Computed values

a MgCaSi(010) slab in Pnma (8.8 Å film) was studied in PBE (remark: doubtful: it includes the strain energy of another functional's geometry), where its specific surface energy equals 1.05 J/m^2.

Within PBE, the (11-20) surface of HfZrSe4 in R-3m (7.5 Å film) is found to have a specific surface energy of 0.27 J/m^2.

a CoFe4(001) slab in I4/mmm (7.1 Å film) was studied in MEAM (force field), where its specific surface energy equals 2.52 J/m^2.

Within AM05, the (001) surface of karrooite (MgTi2O5) in Cmcm (15.2 Å film) (remark: doubtful: it includes the strain energy of another functional's geometry) is found to have a specific surface energy of 1.18 J/m^2.

a ZnNiAs2Te2(100) slab in Pmn21 (8.7 Å film) was studied in r2SCAN+rVV10 (remark: doubtful: it includes the strain energy of another functional's geometry), where its specific surface energy equals 0.33 J/m^2.

Within PBEsol, an ordered Sc0.5Al0.5N(11-20) slab in P3m1 (10.0 Å film) (remark: doubtful: it includes the strain energy of another functional's geometry) is found to have a specific surface energy of 1.50 J/m^2.

a CaFCl(11-20) slab in P63/mmc (7.9 Å film) was studied in r2SCAN, where its specific surface energy equals 0.58 J/m^2.

Within r2SCAN, the (10-10) surface of NiAs-type CrSb in P63/mmc (10.4 Å film) (remark: doubtful: it includes the strain energy of another functional's geometry) is found to have a specific surface energy of 0.93 J/m^2.

a delta-WN(11-20) slab in P-6m2 (7.2 Å film) was studied in PBEsol (remark: doubtful: it includes the strain energy of another functional's geometry), where its specific surface energy equals 2.50 J/m^2.

Within PBE, a Sc2O3(11-20) slab in R-3 (8.1 Å film) (remark: doubtful: it includes the strain energy of another functional's geometry) is found to have a specific surface energy of 1.33 J/m^2.

Within PBEsol, a CuCaP(11-20) slab in P63/mmc (4.0 Å film) is found to have a specific surface energy of 1.19 J/m^2.

a monoclinic Co3Se4(001) slab (16.1 Å film) was studied in PBE, where its specific surface energy equals 1.02 J/m^2.

a NbHfCN(11-20) slab in R3m (6.4 Å film) was studied in PBE, where its specific surface energy equals 2.85 J/m^2.

a MgSb2O6(100) slab in P42/mnm (9.4 Å film) was studied in r2SCAN+D4 (remark: doubtful: it includes the strain energy of another functional's geometry), where its specific surface energy equals 1.69 J/m^2.

an ordered Hf0.5Ti0.5O2(001) slab in P-421m (6.2 Å film) was studied in PBEsol, where its specific surface energy equals 1.00 J/m^2.

The (11-20) surface of CaSrF4 in R-3m (5.9 Å film) was studied in RPBE+D3 (remark: doubtful: it includes the strain energy of another functional's geometry), where its specific surface energy equals 0.63 J/m^2.

Within PBE, the (001) surface of TaNb2C3 in Immm (19.0 Å film) is found to have a specific surface energy of 2.98 J/m^2.

a GaSb(100) slab in I-4m2 (11.1 Å film) was studied in PBE, where its specific surface energy equals 0.24 J/m^2.

a NiPtGe2(010) slab in Pmc21 (17.8 Å film) was studied in LDA, where its specific surface energy equals 2.06 J/m^2.

The (11-20) surface of rhombohedral BiAlO3 in R3c (5.4 Å film) was studied in PBE+D4 (remark: doubtful: it includes the strain energy of another functional's geometry), where its specific surface energy equals 1.06 J/m^2.

an Ag2Sr(110) slab in Imma (10.1 Å film) was studied in MACE-MPA-0 (machine-learned potential), where its specific surface energy equals 0.64 J/m^2.

Within vdW-DF-cx, a WHfN2(11-20) slab in P-6m2 (8.8 Å film) (remark: doubtful: it includes the strain energy of another functional's geometry) is found to have a specific surface energy of 2.95 J/m^2.

a Co3Ag(111) slab in Pm-3m (8.5 Å film) was studied in PET-OMat-S (machine-learned potential), where its specific surface energy equals 1.38 J/m^2.

Within LDA, a HgCdSSe(11-20) slab in R3m (6.3 Å film) is found to have a specific surface energy of 0.41 J/m^2.